{"compound": "amorphous indium-zinc oxide (1:3 In:Zn)", "system": "O atom (bonded to 2 In and 2 Zn; 3.14 Å from the defect) at an O vacancy (charge 0; the missing O was bonded to 4 Zn; nearest metals Zn at 1.6 Å, Zn at 1.8 Å, Zn at 1.9 Å, Zn at 2.1 Å and Zn at 3.5 Å)", "method": "LAK on r2SCAN geometries", "remark": "such values missed their lab check; a learned potential made the glass", "quadrupole coupling C_Q of ¹⁷O [MHz]": 2.66}
{"compound": "amorphous Ga-Zn oxide (Ga:Zn = 2:1)", "system": "O atom (bonded to 2 Ga and 2 Zn; to 1 Ga and 2 Zn without the defect; 3.14 Å from the defect) at interstitial H (charge -1; as a hydroxyl; nearest metals Ga at 2.4 Å, Zn at 2.7 Å, Ga at 2.7 Å, Ga at 3.0 Å and Zn at 3.1 Å)", "method": "HSE06 on r2SCAN geometries", "remark": "such values missed their lab check; a learned potential made the glass; metals trap two of the electrons", "quadrupole coupling C_Q of ¹⁷O [MHz]": 2.48}
{"compound": "amorphous Ga-Zn oxide (Ga:Zn = 1:5)", "system": "O atom (bonded to 1 Ga and 2 Zn; 2.73 Å from the defect) at an O vacancy (charge 0; the missing O was bonded to 4 Zn; nearest metals Zn at 1.5 Å, Zn at 1.5 Å, Zn at 1.9 Å, Zn at 2.4 Å and Zn at 3.4 Å)", "method": "LAK on r2SCAN geometries", "remark": "such values missed their lab check; a learned potential made the glass", "quadrupole coupling C_Q of ¹⁷O [MHz]": 3.39}
{"compound": "a-InGaZnO (In:Ga:Zn = 1:3:2)", "system": "O atom (bonded to 2 In and 1 Ga; 3.29 Å from the defect) at an O vacancy (charge +2; the missing O was bonded to 1 In, 2 Ga and 1 Zn; nearest metals In at 2.0 Å, Ga at 2.3 Å, Zn at 2.4 Å, Ga at 2.4 Å and In at 2.7 Å)", "method": "r2SCAN", "remark": "such values missed their lab check; a learned potential made the glass; includes a lasting rearrangement of the glass", "quadrupole coupling C_Q of ¹⁷O [MHz]": 3.99, "field-gradient asymmetry η": 0.32}
{"compound": "amorphous InGaZnO4 of low density (4.75 g/cm³)", "system": "O atom (bonded to 1 In, 1 Ga and 1 Zn; 3.67 Å from the defect) at interstitial H (charge +1; as a hydroxyl; nearest metals Ga at 2.4 Å, Zn at 2.6 Å, In at 2.7 Å, Ga at 3.2 Å and Zn at 3.3 Å)", "method": "r2SCAN", "remark": "such values missed their lab check; a learned potential made the glass; includes a lasting rearrangement of the glass", "quadrupole coupling C_Q of ¹⁷O [MHz]": 4.37, "field-gradient asymmetry η": 0.56}
{"compound": "a-InGaZnO (In:Ga:Zn = 3:2:1)", "system": "O atom (bonded to 2 In and 1 Ga; 1.54 Å from the defect) at interstitial H (charge -1; as a hydroxyl; nearest metals Ga at 2.4 Å, Ga at 2.5 Å, Zn at 2.5 Å, In at 2.7 Å and In at 2.7 Å)", "method": "HSE06 on r2SCAN geometries", "remark": "such values missed their lab check; a learned potential made the glass; it may ionize in a larger cell; metals trap two of the electrons, and in HSE06 such forms are almost never as stable as charge +1", "quadrupole coupling C_Q of ¹⁷O [MHz]": 4.19}
{"compound": "amorphous gallium-zinc oxide (1:2 Ga:Zn)", "system": "O atom (bonded to 3 Ga; 2.55 Å from the defect) at interstitial H (charge -1; as H on metal; nearest metals Zn at 1.7 Å, Ga at 1.7 Å, Ga at 2.7 Å, Zn at 2.8 Å and Zn at 3.1 Å)", "method": "HSE06 on r2SCAN geometries", "remark": "such values missed their lab check; a learned potential made the glass; usually not the lowest form at this charge", "quadrupole coupling C_Q of ¹⁷O [MHz]": 5.66}
{"compound": "amorphous In-Ga oxide (In:Ga = 3:1)", "system": "O atom (bonded to 4 In; to 3 In without the defect; 3.99 Å from the defect) at interstitial H (charge -1; as a hydroxyl; nearest metals In at 2.5 Å, In at 2.6 Å, In at 2.8 Å, In at 3.0 Å and In at 3.3 Å)", "method": "HSE06 on r2SCAN geometries", "remark": "such values missed their lab check; a learned potential made the glass; it may ionize in a larger cell; metals trap two of the electrons, and in HSE06 such forms are almost never as stable as charge +1", "quadrupole coupling C_Q of ¹⁷O [MHz]": -2.58}